DFT results

Ir3V (Pm-3m), point defect Mg_V, doped with 12.5% magnesium | r2SCAN+SOC | density of states within about 0.4 eV of the Fermi level 0.587 states/eV per atom
ZnCo4 (I4/m) | r2SCAN | volume 11.3 Å³/atom
Al2Co2RhIrTi2 (P-4m2) | HSE06 | density of states within about 0.4 eV of the Fermi level 0.225 states/eV per atom | spin polarisation near the Fermi level 99.17 % | largest spin moment on one atom 1.601 μB
Sn8Nb3Ta (P422) | PET-OMat-S (machine-learned potential) | formation energy -0.10 eV/atom
IrMgRbCl6(11-20) (P312), film 12.5 angstroms in thickness | HSEsol+SOC (remark: doubtful: it includes the strain energy of another functional's geometry) | surface energy 0.40 J/m2
LuVO3 (Pnma), (100) surface, 8.3 Å film | HSE06 | electron affinity 2.39 eV
CrPdO4(110) (I41md), film 8.9 angstroms in thickness | HSE06 (remark: doubtful: it includes the strain energy of another functional's geometry) | surface energy 1.03 J/m2
MgS2C2O6F6 (R-3) | rVV10 | volume 13.1 Å³/atom
HgZn2MgSeTe3 (Pm) | MACE-MPA-0 (machine-learned potential) | formation energy -0.57 eV/atom
MnAl2 (Fddd), neutral Al vacancy, 24-atom cell | HSE12 | density of states within about 0.4 eV of the Fermi level 0.383 states/eV per atom | spin polarisation near the Fermi level -36.75 % | net spin moment of the cell 25.97 μB | largest spin moment on one atom 3.877 μB
In5Ni6Mg(100) (C2/m), film 6.5 angstroms in thickness | r2SCAN | density of states within about 0.2 eV of the Fermi level 0.567 states/eV per atom
Sc5Ir4Pd (P4/mmm), (110) surface, 8.9 Å film | BEEF-vdW (remark: doubtful) | density of states within about 0.2 eV of the Fermi level 0.626 states/eV per atom
PdNb2S3Se3 (Cm), sheet, 2 layers | rev-vdW-DF2 | density of states within about 0.2 eV of the Fermi level 0.192 states/eV per atom
BiSO3F (P21/m) | PBEsol | lowest optical phonon at the zone centre (negative if imaginary) 32.46 cm⁻¹
ReRbO4(001) (I41/a), film 6.5 angstroms in thickness | HSE06 | surface energy 0.13 J/m2
rhombohedral CrCl3 (R-3), 2D sheet, 2-layer | r2SCAN+rVV10 | electron affinity 4.94 eV